Computed values

Ru2Si (Pnma), free-standing 0.4 nm thick (010) film, 2 atomic layers by RPBE on rescaled r²SCAN geometries => electronic density of states at the Fermi energy, N(E$_F$) 0.712 states/(eV atom)